Simulation summary

formula  case  method  remark  energy of segregation from the center of the slab (negative if exothermic) [eV per N]
unsupported 6-cation-layer slab model of the rutile (P42/mnm) SnO2 (110) surface  2×1 surface cell, unpassivated, 2 N substituting O plus 1 O vacancy per 43 Å² cell, dopants in the outermost cation layer  r2SCAN+rVV10  this method missed its lab check  -1.272
a free-standing (001) film of 6 cation layers cut from monoclinic (P21/c) Hf0.5Zr0.5O2  Hf and Zr in alternate planes, 2×1 cell, bare, doped with 2 N for O and 1 O vacancy per 53 Å² cell, dopants in the outermost cation layer at the face with the lower vacuum level before doping  one-shot HSE06 on r2SCAN+rVV10 orbitals and geometries  the same calculation in r2SCAN+rVV10 missed its lab check; the doped film is only metastable with the dopants in the middle  -0.675